Simulation summary

At the r²SCAN level, InCsCl2 (Cmcm) (on the lattice of CsNaCl2) shows a mean distance to the nearest neighbour of 2.934 Å and a mean distance from the In site to its 5 nearest neighbours of 2.958 Å.

According to GGA-PBE, a two-dimensional structure of ZrHfSe2Te2 (+2.4% biaxial strain in its plane) has a mean distance to the nearest neighbour of 2.770 Å, a height between the outermost atoms of 3.279 Å, a shortest distance from Se to its first shell of neighbours of 2.682 Å and a longest distance from Se to its first shell of neighbours of 2.716 Å.

According to GGA-PBEsol, a two-dimensional structure of MoTe2 (molybdenum ditelluride) (+3% biaxial strain in its plane) has a mean distance to the nearest neighbour of 2.724 Å, a height between the outermost atoms of 4.029 Å, a shortest distance from Te to its first shell of neighbours of 2.680 Å and a longest distance from Te to its first shell of neighbours of 2.848 Å.

At the r²SCAN level, Hf2Si2SO7 (Cm) (+5.4% shear strain between [100] and [010]) shows a mean distance to the nearest neighbour of 1.740 Å, a shortest distance from Si to its first shell of neighbours of 1.615 Å and a longest distance from Si to its first shell of neighbours of 1.672 Å.

According to GGA-PBE, Nb2AsP (Pc) (-2.25% biaxial strain in the (001) plane, other dimensions held) has a mean distance to the nearest neighbour of 2.529 Å, a shortest distance from As to its first shell of neighbours of 2.541 Å and a longest distance from As to its first shell of neighbours of 2.572 Å.

At the PBE+D3(BJ) level, PtSSe (P-6m2) (on the lattice of MoSSe) shows a mean distance to the nearest neighbour of 2.503 Å and a mean distance from the Pt site to its 6 nearest neighbours of 2.503 Å.

At the GGA-PBE level, ZrO2 (zirconia) (P42/nmc) (+3% biaxial strain in the (001) plane, other dimensions held) shows a mean distance to the nearest neighbour of 2.106 Å, a shortest distance from Zr to its first shell of neighbours of 2.106 Å and a longest distance from Zr to its first shell of neighbours of 2.106 Å.

At the GGA-PBE level, Ni3PtSi4 (Cmc21) (+1.6% uniaxial strain along [010], other dimensions held) shows a mean distance to the nearest neighbour of 2.332 Å, a shortest distance from Ni to its first shell of neighbours of 2.315 Å and a longest distance from Ni to its first shell of neighbours of 2.837 Å.

At the GGA-PBEsol level, a two-dimensional structure of V2GeO2 shows a mean distance to the nearest neighbour of 1.917 Å, a height between the outermost atoms of 6.020 Å, a lattice constant a of 2.990 Å and a mean distance from the Ge site to its 4 nearest neighbours of 2.575 Å.

According to GGA-PBE, a two-dimensional structure of Sn4STe7 has a mean distance to the nearest neighbour of 2.895 Å, a height between the outermost atoms of 9.699 Å, a lattice constant a of 4.111 Å, a lattice constant b of 7.143 Å and a mean distance from the Sn site to its 8 nearest neighbours of 3.224 Å.

At the r²SCAN level, In6NP3Sb2 (P3m1) (-2.4% uniaxial strain along [1-100], other dimensions held) shows a mean distance to the nearest neighbour of 2.498 Å, a shortest distance from P to its first shell of neighbours of 2.504 Å and a longest distance from P to its first shell of neighbours of 2.586 Å.

According to GGA-PBE, MoNb (Cmmm) (+0.75% shear strain between [010] and [100]) has a mean distance to the nearest neighbour of 2.780 Å, a shortest distance from Nb to its first shell of neighbours of 2.780 Å and a longest distance from Nb to its first shell of neighbours of 2.818 Å.

According to GGA-PBE, MoRe2O9 (Cmmm) (on the lattice of W2MoO9) has a mean distance to the nearest neighbour of 1.905 Å and a mean distance from the Re site to its 6 nearest neighbours of 1.909 Å.

At the GGA-PBE level, Ti2AuLaO6 (P4/mmm) (on the lattice of LaAgTi2O6) shows a mean distance to the nearest neighbour of 2.103 Å and a mean distance from the Au site to its 12 nearest neighbours of 2.860 Å.

According to GGA-PBEsol, NbVO4 (I-4m2) (+1% biaxial strain in the (100) plane, other dimensions held) has a mean distance to the nearest neighbour of 1.979 Å, a shortest distance from O to its first shell of neighbours of 1.973 Å and a longest distance from O to its first shell of neighbours of 2.039 Å.

According to r²SCAN+D3(BJ), Sn2SSe3 (P3m1) (on the lattice of W2SSe3) has a mean distance to the nearest neighbour of 2.650 Å and a mean distance from the Sn site to its 6 nearest neighbours of 2.669 Å.